vanadium(IV) carbide (space group Fm-3m), F hopping between interstitial positions, F substituting for C and displacing it when at rest, top saddle along the 3D diffusion path, F bonded to 2 V, host C shifted off ideal lattice positions | r²SCAN (remark: run without spin, though r2SCAN would give the crystal moments) | vibrational energy ħω of F in the fixed host (lower of two modes across the path) 40 meV | vibrational energy ħω of F in the fixed host (higher of two modes across the path) 90 meV
platinum dialuminide (space group Fm-3m), F_i, lowest-energy F interstitial, CN = 2 Al, off-lattice displacement of host Pt | r²SCAN | vibrational energy ħω of F in the fixed host (lowest of three modes) 20 meV | vibrational energy ħω of F in the fixed host (middle of three modes) 37 meV | vibrational energy ħω of F in the fixed host (highest of three modes) 39 meV
zirconium(IV) carbide (space group Fm-3m), F_i, competing low-energy geometry, F_C plus the kicked-out C in an off-lattice position, F coordination: 6 Zr + 1 C, d(F–nearest ideal C site) = 0.21 Å | r²SCAN | vibrational energy ħω of F in the fixed host (lowest of three modes) 30 meV | vibrational energy ħω of F in the fixed host (middle of three modes) 31 meV | vibrational energy ħω of F in the fixed host (highest of three modes) 40 meV
divanadium nitride (space group P-31m), F at a vacancy trap on the N sublattice, most stable of the nonequivalent N vacancy sites, F neighboring 6 V | r²SCAN | vibrational energy ħω of F in the fixed host (lowest of three modes) 40 meV | vibrational energy ħω of F in the fixed host (middle of three modes) 40 meV | vibrational energy ħω of F in the fixed host (highest of three modes) 41 meV
cobalt disilicide (space group Fm-3m), F at a vacancy trap on the Si sublattice, F with 1 Si and 2 Co neighbors | r²SCAN | vibrational energy ħω of F in the fixed host (lowest of three modes) 21 meV | vibrational energy ħω of F in the fixed host (middle of three modes) 46 meV | vibrational energy ħω of F in the fixed host (highest of three modes) 50 meV